CCSD(T)//PBE0-D3(BJ) run on gas-phase reaction WO2HBr → WO2 + HBr (remark: not checked against measurements) finished: heat of reaction at 298 K (ΔH, negative if exothermic) = 358.0 kJ mol⁻¹
ωB97M-V//ωB97X-D3(BJ) run on the gas-phase ligand exchange Nb(CH3)3Cl2 + Si2H6 → NbH(CH3)3Cl + SiH3SiH2Cl (remark: not checked against measurements) finished: heat of reaction ΔH at 298 K = 74.9 kJ mol⁻¹, ΔrG(100 °C, 1 bar) = 65.7 kJ mol⁻¹, ΔrG(200 °C, 1 bar) = 62.4 kJ mol⁻¹, ΔrG(300 °C, 1 bar) = 58.8 kJ mol⁻¹, ΔrG(400 °C, 1 bar) = 55.1 kJ mol⁻¹
CCSD(T)//PBE0-D3(BJ) run on gas-phase reaction Ti(vinyl)(NMe2)3 → TiH(NMe2)3 + C2H2 (remark: not checked against measurements) finished: heat of reaction at 298 K (ΔH, negative if exothermic) = 177.8 kJ mol⁻¹
PBE0-D3(BJ)//ωB97X-D3(BJ) run on gas-phase reaction Ru(cyclo[CHCHCHCHN])(EtCp) + Si(OH)4 → Ru(OSi(OH)3)(EtCp) + cyclo[CHCHCHCHNH], second reactant: a molecular model of a silanol, in a model with no Si-H; surface modeled: silica (remark: not checked against measurements; the new group bends back onto the metal, which a surface may not allow) finished: heat of reaction ΔH at 298 K = 130.6 kJ mol⁻¹
ωB97M(2)//PBE0-D3(BJ) run on the gas-phase reaction Al(dmap)I2 → Al(CH3)I2 + CH3N(CH3)CH2CHO, dmap: 1-dimethylamino-2-propoxide (remark: not checked against measurements) finished: ΔH_rxn at 298 K = 299.5 kJ mol⁻¹
PBE0-D3(BJ)//ωB97X-D3(BJ) run on addition reaction WOF4 + SiH4 → WH(SiH3O)F4 in the gas phase (remark: not checked against measurements) finished: heat of reaction ΔH at 298 K = 14.3 kJ mol⁻¹
ωB97M-V//ωB97X-D3(BJ) run on gas-phase formation of SiCl3OH and HCl from SiCl4 and H2O by protonolysis finished: heat of reaction ΔH at 298 K = -21.8 kJ mol⁻¹, ΔrG(100 °C, 1 bar) = -28.7 kJ mol⁻¹, ΔrG(200 °C, 1 bar) = -30.6 kJ mol⁻¹, ΔrG(300 °C, 1 bar) = -32.6 kJ mol⁻¹, ΔrG(400 °C, 1 bar) = -34.7 kJ mol⁻¹
ωB97M-V//PBE0-D3(BJ) run on gas-phase reaction Ru(CO)5 → Ru(CO)4 + CO (remark: this method missed its lab check) finished: ΔH_rxn at 298 K = 125.8 kJ mol⁻¹
r²SCAN+rVV10//PBE0-D3(BJ) run on gas-phase reaction SiI3OCH3 → SiHI3 + HCHO (remark: not checked against measurements) finished: ΔH_rxn at 298 K = 202.6 kJ mol⁻¹
PBE0-D3(BJ) run on gas-phase reaction Mg(OEt)2 + H2O → Mg(OH)(OEt) + EtOH (remark: not checked against measurements) finished: heat of reaction at 298 K (ΔH, negative if exothermic) = 1.9 kJ mol⁻¹, ΔS of reaction at T = 298 K and p = 1 bar = 27 J/(mol K)
rev-vdW-DF2//PBE0-D3(BJ) run on gas-phase reaction Al(C2H5)2(EtCp) → Al(C2H5)2 + EtCp (remark: not checked against measurements) finished: ΔH_rxn at 298 K = 305.3 kJ mol⁻¹
PBE0-D3(BJ) run on gas-phase reaction Si(CH3)3(N(C(CH3)(NCH(CH3)2))(CH(CH3)2)) → CH3CH(CH3)NC(CH3)NC(CH3)CH3 + SiH(CH3)3 (remark: not checked against measurements) finished: ΔH_rxn at 298 K = 130.5 kJ mol⁻¹, molar reaction entropy at 298 K, 1 bar = 202 J/(mol K)
r²SCAN+rVV10//PBE0-D3(BJ) run on gas-phase reaction MoOCl2 → MoOCl + Cl finished: ΔH_rxn at 298 K = 435.2 kJ mol⁻¹
CCSD(T)//PBE0-D3(BJ) run on gas-phase reaction ReO3Me + H2O → ReO3(OH) + CH4 (remark: not checked against measurements) finished: heat of reaction at 298 K (ΔH, negative if exothermic) = -47.1 kJ mol⁻¹
ωB97M(2)//PBE0-D3(BJ) run on gas-phase reaction CH3N(CH3)CH2CHNCH3 → CH3NCHCH2 + N(CH3)2 (remark: not checked against measurements) finished: ΔH_rxn at 298 K = 289.5 kJ mol⁻¹
r²SCAN-D4//ωB97X-D3(BJ) run on oxidative addition RhCl3(g) + SiH4(g) → RhH(SiH3)Cl3(g) (remark: the same calculation in ωB97M-V missed its lab check on transition metals' reaction enthalpies; a ground state's spin is unsure; a species has a lower, rearranged form; the bond is only partly broken in the product) finished: heat of reaction ΔH at 298 K = -89.4 kJ mol⁻¹
ωB97M-V//PBE0-D3(BJ) run on the gas-phase reaction Ru(C6H6)(chd) → Ru(C6H6) + chd, chd: 1,3-cyclohexadiene (remark: not checked against measurements; unsure, as CCSD(T) disagrees) finished: ΔH_rxn at 298 K = 329.9 kJ mol⁻¹
r²SCAN-D4//PBE0-D3(BJ) run on gas-phase reaction VO(OiPr)3 + HF → VOF(OiPr)2 + iPrOH (remark: not checked against measurements) finished: heat of reaction at 298 K (ΔH, negative if exothermic) = -22.8 kJ mol⁻¹
r²SCAN+rVV10//PBE0-D3(BJ) run on gas-phase reaction (CH3)2NNH2 → CH3NCH2 + NH3 (remark: not checked against measurements) finished: ΔH_rxn at 298 K = -36.9 kJ mol⁻¹
ωB97M-V//PBE0-D3(BJ) run on the gas-phase reaction CHCCHCCF2 → CHCCCCF2 + H finished: ΔH_rxn at 298 K = 345.4 kJ mol⁻¹
r²SCAN-D4//ωB97X-D3(BJ) run on gas-phase reaction Hf(CH3O)(MeCp)2(CH3) + SiH(NH2)3 → HfH(CH3O)(MeCp)2 + Si(CH3)(NH2)3, second reactant: a molecular model of a hydride on nitride; surface modeled: silicon nitride (remark: not checked against measurements) finished: heat of reaction ΔH at 298 K = -26.4 kJ mol⁻¹
CCSD(T)//ωB97X-D3(BJ) run on vapor-phase conversion of Al(CH3)2Cl and SiCl3 into Al(CH3)2 and SiCl4 by an abstraction mechanism finished: heat of reaction ΔH at 298 K = 57.0 kJ mol⁻¹
CCSD(T)//ωB97X-D3(BJ) run on gas-phase reaction Al(CH3)3 + Si(OH)(OSiH3)3 → Al(CH3)2(OH) + Si(CH3)(OSiH3)3, second reactant: a molecular model of a lone silanol; surface modeled: silica (remark: not checked against measurements) finished: heat of reaction ΔH at 298 K = -38.9 kJ mol⁻¹
PBE0-D3(BJ) run on gas-phase reaction TeH(tBu) → Te + isobutane (remark: not checked against measurements; spin-orbit coupling is treated only roughly) finished: heat of reaction at 298 K (ΔH, negative if exothermic) = 79.4 kJ mol⁻¹, ΔS of reaction at T = 298 K and p = 1 bar = 115 J/(mol K)
PW6B95-D3(BJ)//ωB97X-D3(BJ) run on gas-phase reaction Hf(CH3O)3Cp + Si(OH)2(OSiH3)2 → Hf(OSi(OH)(OSiH3)2)(CH3O)2Cp + CH3OH, second reactant: a molecular model of a geminal silanol; surface modeled: silica (remark: not checked against measurements) finished: heat of reaction ΔH at 298 K = -42.3 kJ mol⁻¹
CCSD(T)//PBE0-D3(BJ) run on gas-phase reaction GeMe4 + HF → GeMe3F + CH4 finished: heat of reaction at 298 K (ΔH, negative if exothermic) = -90.8 kJ mol⁻¹
PW6B95-D3(BJ)//ωB97X-D3(BJ) run on gas-phase ligand exchange Si(CH3)3(N(CH3)2) + SiH2Cl2 → SiCl(CH3)3 + SiH2ClN(CH3)2 (remark: not checked against measurements) finished: heat of reaction ΔH at 298 K = -36.5 kJ mol⁻¹
ωB97M-V//PBE0-D3(BJ) run on gas-phase reaction ZnI2 + H2S → ZnI(SH) + HI (remark: not checked against measurements) finished: heat of reaction at 298 K (ΔH, negative if exothermic) = 55.3 kJ mol⁻¹, reaction Gibbs free energy at 298 K and 1 bar = 51 kJ mol⁻¹, reaction Gibbs free energy at 500 K and 1 bar = 48 kJ mol⁻¹, reaction Gibbs free energy at 700 K and 1 bar = 44 kJ mol⁻¹
PBE0-D3(BJ)//ωB97X-D3(BJ) run on gas-phase ligand exchange Pt(acac)2 + AlCl3 → Pt(acac)Cl + Al(acac)Cl2, acac: acetylacetonate (remark: not checked against measurements) finished: heat of reaction ΔH at 298 K = -22.2 kJ mol⁻¹
ωB97M-V//ωB97X-D3(BJ) run on the gas-phase abstraction MoI4 + H → MoI3 + HI (remark: this method missed its lab check on transition metals' reaction enthalpies) finished: heat of reaction ΔH at 298 K = -97.2 kJ mol⁻¹, ΔrG(100 °C, 1 bar) = -119.2 kJ mol⁻¹, ΔrG(200 °C, 1 bar) = -125.4 kJ mol⁻¹, ΔrG(300 °C, 1 bar) = -131.5 kJ mol⁻¹, ΔrG(400 °C, 1 bar) = -137.4 kJ mol⁻¹
r²SCAN-D4//PBE0-D3(BJ) run on gas-phase reaction SnCl3(NEt2) → SnHCl3 + EtN=CHMe (remark: not checked against measurements) finished: heat of reaction at 298 K (ΔH, negative if exothermic) = 84.7 kJ mol⁻¹
ωB97M(2)//PBE0-D3(BJ) run on gas-phase reaction cyclo[C(CH2CH3)(SiH3)CHCHCHCH] → cyclo[CH(CH2CH3)CHCHCHCH] + SiH2 (remark: not checked against measurements) finished: ΔH_rxn at 298 K = 246.4 kJ mol⁻¹